DFT results

Task: estimate the r2SCAN meta-GGA result for a Zn atom (bonded to 4 O; 3.52 Å from the defect) at an O vacancy holding two H (charge 0; as two H on metals; the missing O was bonded to 2 In and 2 Zn; nearest metals Zn at 2.1 Å, Zn at 2.1 Å, In at 2.2 Å, In at 2.8 Å and Zn at 3.2 Å) in a-InZnO (In:Zn = 1:5) (remark: such values missed their lab check; a learned potential made the glass).
Answer: C_Q(⁶⁷Zn) -13.5 MHz and electric field gradient asymmetry parameter 0.31

Q: What does r2SCAN meta-GGA give for a Zn atom (bonded to 5 O; to 4 O without the defect; 3.53 Å from the defect) at an O vacancy with one H 4.1 Å away (charge +1; as H on metal; the missing O was bonded to 2 Ga and 1 Zn; the metals nearest to the vacant site are Zn at 2.0 Å, Ga at 2.5 Å, Ga at 3.3 Å, In at 3.6 Å and In at 3.7 Å) in amorphous InGaZnO4 of low density (4.75 g/cm³) (remark: such values missed their lab check; a learned potential made the glass; includes a lasting rearrangement of the glass)?
A: The C_Q(⁶⁷Zn) is 18.4 MHz and the electric field gradient asymmetry parameter is 0.66.

Q: What does LAK on r²SCAN geometries give for a Zn atom (bonded to 4 O; 3.68 Å from the defect) at an O vacancy (charge +2; the missing O was bonded to 1 In, 1 Ga and 1 Zn; nearest metals In at 2.2 Å, Ga at 2.5 Å, Zn at 2.7 Å, Zn at 2.7 Å and In at 3.5 Å) in amorphous In-Ga-Zn oxide (In:Ga:Zn = 3:2:1) (remark: such values missed their lab check; a learned potential made the glass; the sign means little, as η is near 1)?
A: The C_Q(⁶⁷Zn) is -20.4 MHz.

Task: estimate the LAK on r²SCAN geometries result for a Zn atom (bonded to 4 O at 1.93 to 2.03 Å) in amorphous Ga-Zn oxide (Ga:Zn = 1:1) (defect-free, quenched sample 8) (remark: such values missed their lab check; a learned potential made the glass).
Answer: C_Q(⁶⁷Zn) 22.3 MHz

Q: What does HSE06 on r²SCAN geometries give for a Zn atom (bonded to 4 O; to 5 O without the defect; 2.57 Å from the defect) at an O vacancy (charge +2; the missing O was bonded to 1 In and 3 Zn; nearest metals Zn at 1.9 Å, Zn at 2.1 Å, In at 2.5 Å, Zn at 2.6 Å and Zn at 3.1 Å) in amorphous In-Ga-Zn oxide (In:Ga:Zn = 2:1:3) (remark: such values missed their lab check; a learned potential made the glass)?
A: The C_Q(⁶⁷Zn) is 18.8 MHz.

Q: What does HSE06 on r²SCAN geometries give for a Zn atom (bonded to 3 O; to 4 O without the defect; 2.61 Å from the defect) at an O vacancy holding one H (charge +1; as H on metal; the missing O was bonded to 3 In and 1 Zn; nearest metals In at 2.0 Å, In at 2.3 Å, Zn at 2.6 Å, In at 2.7 Å and In at 3.6 Å) in a-InZnO (In:Zn = 1:3) (remark: such values missed their lab check; a learned potential made the glass)?
A: The C_Q(⁶⁷Zn) is 38.5 MHz.

Task: estimate the LAK on r²SCAN geometries result for a Zn atom (bonded to 4 O; 3.25 Å from the defect) at an O vacancy holding one H (charge +1; as H on metal; the missing O was bonded to 1 Ga and 3 Zn; nearest metals Zn at 1.7 Å, Zn at 2.3 Å, Zn at 2.5 Å, Zn at 2.6 Å and Ga at 3.3 Å) in amorphous Ga-Zn oxide (Ga:Zn = 1:2) (remark: such values missed their lab check; a learned potential made the glass; includes a lasting rearrangement of the glass).
Answer: C_Q(⁶⁷Zn) -14.1 MHz

Task: estimate the LAK on r²SCAN geometries result for a Zn atom (bonded to 4 O; 2.97 Å from the defect) at interstitial H (charge -1; as a hydroxyl; nearest metals Zn at 2.2 Å, Zn at 2.4 Å, Ga at 2.4 Å, Zn at 2.7 Å and Zn at 2.8 Å) in amorphous phase of In-Ga-Zn-O with 1:3:6 cation stoichiometry (remark: such values missed their lab check; a learned potential made the glass; metals trap two of the electrons, and in HSE06 such forms are almost never as stable as charge +1; includes a lasting rearrangement of the glass).
Answer: C_Q(⁶⁷Zn) 28.9 MHz

Task: estimate the LAK on r²SCAN geometries result for a Zn atom (bonded to 5 O at 1.98 to 2.16 Å) in amorphous phase of In-Ga-Zn-O with 1:1:4 cation stoichiometry (undefected host, quenched structure no. 5) (remark: such values missed their lab check; a learned potential made the glass).
Answer: C_Q(⁶⁷Zn) -12.1 MHz

Q: What does HSE06 on r²SCAN geometries give for a Zn atom (neighbours O at 1.94, 1.94, 1.96 and 2.17 Å; nearest metal In at 2.97 Å; 2.18 Å from the defect) at an O vacancy (charge +2; the missing O was bonded to 2 In and 2 Zn; nearest metals Zn at 2.2 Å, In at 2.3 Å, In at 2.5 Å, Zn at 2.5 Å and In at 3.4 Å) in amorphous phase of In-Ga-Zn-O with 10:1:1 cation stoichiometry (remark: such values missed their lab check; a learned potential made the glass)?
A: The C_Q(⁶⁷Zn) is 33.2 MHz and the electric field gradient asymmetry parameter is 0.58.

Task: estimate the r2SCAN meta-GGA result for a Zn atom (bonded to 4 O; 3.23 Å from the defect) at an O vacancy with one H 3.4 Å away (charge -1; as H on metal; the missing O was bonded to 1 Ga and 3 Zn; the metals nearest to the vacant site are Zn at 1.5 Å, Ga at 1.6 Å, Zn at 2.8 Å, Zn at 3.3 Å and Zn at 3.4 Å) in amorphous phase of In-Ga-Zn-O with 1:1:2 cation stoichiometry (remark: such values missed their lab check; a learned potential made the glass; metals trap two of the electrons, and in HSE06 such forms are almost never as stable as charge +1; the sign means little, as η is near 1).
Answer: C_Q(⁶⁷Zn) 18.0 MHz and electric field gradient asymmetry parameter 0.91

Q: What does HSE06 on r²SCAN geometries give for a Zn atom (bonded to 4 O; 3.31 Å from the defect) at interstitial H (charge -1; as a hydroxyl; nearest metals Zn at 2.4 Å, Zn at 2.4 Å, Zn at 2.5 Å, Ga at 2.6 Å and Zn at 2.8 Å) in a-GaZnO (Ga:Zn = 1:5) (remark: such values missed their lab check; a learned potential made the glass; metals trap two of the electrons, and in HSE06 such forms are almost never as stable as charge +1)?
A: The C_Q(⁶⁷Zn) is 18.8 MHz.

Q: What does LAK on r²SCAN geometries give for a Zn atom (bonded to 4 O; 3.72 Å from the defect) at an O vacancy with one H 3.0 Å away (charge -1; as H on metal; the missing O was bonded to 2 Ga and 2 Zn; the metals nearest to the vacant site are Ga at 1.1 Å, Ga at 1.7 Å, Zn at 2.5 Å, Ga at 3.2 Å and Zn at 3.4 Å) in amorphous Ga-Zn oxide (Ga:Zn = 2:1) (remark: such values missed their lab check; a learned potential made the glass; metals trap two of the electrons; includes a lasting rearrangement of the glass)?
A: The C_Q(⁶⁷Zn) is -24.2 MHz.

Q: What does HSE06 on r²SCAN geometries give for a Zn atom (with a share of the trapped electrons; neighbours O at 2.00, 2.02 and 2.07 Å; nearest metal In at 2.60 Å; 4.19 Å from the defect) at interstitial H (charge -1; as a hydroxyl; nearest metals Zn at 2.4 Å, In at 2.6 Å, Ga at 2.6 Å, In at 2.7 Å and In at 2.9 Å) in amorphous phase of In-Ga-Zn-O with 3:1:1 cation stoichiometry (remark: such values missed their lab check; a learned potential made the glass; metals trap two of the electrons, and in HSE06 such forms are almost never as stable as charge +1; includes a lasting rearrangement of the glass; the sign means little, as η is near 1)?
A: The C_Q(⁶⁷Zn) is -17.9 MHz and the electric field gradient asymmetry parameter is 0.91.

Q: What does HSE06 on r²SCAN geometries give for a Zn atom (bonded to 5 O; 3.44 Å from the defect) at interstitial H (charge +1; as a hydroxyl; nearest metals Zn at 2.5 Å, Zn at 2.6 Å, Zn at 2.6 Å, Zn at 2.7 Å and Zn at 2.9 Å) in amorphous In-Zn oxide (In:Zn = 1:2) (remark: such values missed their lab check; a learned potential made the glass)?
A: The C_Q(⁶⁷Zn) is -12.0 MHz.

Q: What does HSE06 on r²SCAN geometries give for a Zn atom (bonded to 4 O; to 5 O without the defect; 3.94 Å from the defect) at an O vacancy with one H 2.2 Å away (charge -1; as H on metal; the missing O was bonded to 2 Ga and 1 Zn; the metals nearest to the vacant site are Ga at 1.4 Å, Ga at 1.6 Å, Zn at 2.4 Å, Ga at 2.7 Å and Zn at 3.1 Å) in a-GaZnO (Ga:Zn = 5:1) (remark: such values missed their lab check; a learned potential made the glass; metals trap two of the electrons)?
A: The C_Q(⁶⁷Zn) is -28.5 MHz.